Computed values

Task: estimate the r2SCAN+rVV10 result for Pm-3m VRh3(100)/P4/nmm SrTiN2(001) (remark: this method failed a lab check: work of separation).
Answer: work of separation 2.09 J/m²

Task: estimate the r2SCAN+rVV10 result for R3m MoS2(0001)/Pmc21 AlInN2(010) [wurtzite (10-10)].
Answer: work of separation 0.69 J/m², shortest distance across 2.77 Å and interface dipole -0.15 eV

Q: What does r2SCAN with HSE06 band edges give for YIr on α-Ga2O3(0001) (remark: this method failed its lab check)?
A: The electron barrier is 0.35 eV and the hole barrier is 4.28 eV.

Q: What does r2SCAN+rVV10 give for P-3m1 Sc2C(0001)/R-3m PtCoO2(0001)?
A: The work of separation is 6.30 J/m², the shortest distance across is 2.00 Å and the contact potential is -3.54 eV.

Q: What does r2SCAN+rVV10 give for P4/nmm ZrS(001)/Fm-3m Fe3Al(100)?
A: The work of separation is 1.93 J/m², the shortest distance across is 2.23 Å and the contact potential is -0.71 eV.

Q: What does r2SCAN+rVV10 with HSE06 band edges give for the Mo(111)/monolayer SnS2 junction (remark: the sheet didn't stay whole; this method failed a lab check: a barrier's change between two contacts, against spectra)?
A: The electron barrier is 0.922 eV and the hole barrier is 1.542 eV.

Task: estimate the r2SCAN+rVV10 result for the Nb(110)–O-terminated delafossite-structured PtCoO2(01−11) interface (remark: this method failed its lab check).
Answer: work of separation 4.29 J/m², work of adhesion (at most twice the metal's surface energy) 4.29 J/m² and contact angle 43 degrees

Q: What does r2SCAN give for the Pd3B–ZnO(000-1) interface?
A: The interface energy is 1.22 J/m².

Task: estimate the r2SCAN with HSE06 band edges result for crystalline Mo3TiC4 on a-HfO2 (remark: a learned potential made the glass; doubtful).
Answer: hole barrier 3.698 eV

Task: estimate the r2SCAN+rVV10 result for Im-3m Nb(110)/P63/mmc Nb4AlC3(0001).
Answer: work of separation 4.85 J/m², shortest distance across 2.90 Å and contact potential 0.09 eV

Q: What does r2SCAN+rVV10 give for F-43m CdS(110) on Fd-3m Bi2Sn2O7(110)?
A: The work of separation is 0.61 J/m², the shortest distance across is 2.27 Å and the interface dipole is 0.42 eV.

Task: estimate the r2SCAN+rVV10 with HSE06 band edges result for P21/c Ba2TiO4(10-1) with a P-6m2 WN(0001) overlayer (remark: this method failed a lab check: a barrier's change between two metals on one substrate).
Answer: electron barrier 1.50 eV and hole barrier 4.26 eV